Calculated properties

Task: estimate the r²SCAN+rVV10 result for amorphous Zr19.3Ti10Si4O66.7 (remark: a learned potential made the glass).
Answer: density 4.70 g/cm³

Q: What does HSE06 give for N on O's site in amorphous Zr2Al2O7 (mean over sites) (remark: this method failed its lab check; a learned potential made the glass)?
A: The transition level above valence band (+1/0) is 2.43 eV, the transition level below conduction band (+1/0) is 2.84 eV, the transition level above valence band (0/-1) is 1.89 eV, the transition level below conduction band (0/-1) is 3.38 eV, the transition level above valence band (+1/-1) is 2.16 eV and the transition level below conduction band (+1/-1) is 3.11 eV.